Formula & Space group & System & Method & Remark & Highest-frequency Γ mode without LO–TO splitting [1/cm] \\
\hline
hexagonal CsRbNiC2 (cesium rubidium nickel carbide) & P-6m2, no. 187 & - & PBEsol & without LO-TO splitting & 1752 \\
triclinic C14H16Ag2N6O8 & P-1, no. 2 & at a pressure of 4 GPa & rVV10 & without LO-TO splitting & 3174 \\
cubic BaSrYFeO6 & F-43m, no. 216 & - & MACE-MPA-0 (machine-learned potential) & without LO-TO splitting & 598 \\
cubic Hf-Pd-Au-Al compound HfPdAuAl & F-43m, no. 216 & - & HISS & without LO-TO splitting & 221 \\
LaAsO3 & R3m & - & LDA & doubtful: it relaxed to a cell whose proportions differ from the given one's by over 8%; without LO-TO splitting & 741 \\
rhombohedral Al7NP3As3 & R3m, no. 160 & - & SevenNet-0 (machine-learned potential) & without LO-TO splitting & 642 \\
monoclinic Sr2ZrHfO6 (strontium zirconium hafnium oxide) & C2/m, no. 12 & - & PBEsol & without LO-TO splitting & 797 \\
monoclinic C2H4Sb4 & Cc, no. 9 & - & r2SCAN+D3(BJ) & without LO-TO splitting & 3048 \\
Co5Cu7 & Cmmm & - & PBEsol & without LO-TO splitting & 283 \\
monoclinic Ti-W compound Ti2W5 & C2/m, no. 12 & - & PBEsol & without LO-TO splitting & 288 \\
PdNi2AgIn2 & Cmmm & - & PET-OMat-S (machine-learned potential) & without LO-TO splitting & 229 \\
orthorhombic La-Pd-Pb compound LaPdPb2 & Cmcm, no. 63 & - & PBEsol & without LO-TO splitting & 186 \\
C22H18O2 & P-1 & at 1 GPa & CHGNet 0.3.0+D3(BJ) (machine-learned potential) & doubtful: it relaxed to a cell whose proportions differ from the given one's by over 8%; without LO-TO splitting & 3148 \\
monoclinic Sr2LuBiO6 (strontium lutetium bismuth oxide) & C2/m, no. 12 & - & MACE-MPA-0 (machine-learned potential) & without LO-TO splitting & 665 \\
SrPbTeO6 & P312 & - & MACE-MPA-0 (machine-learned potential) & without LO-TO splitting & 629 \\
RePt6Zn & P4/mmm & - & SevenNet-0 (machine-learned potential) & without LO-TO splitting & 144 \\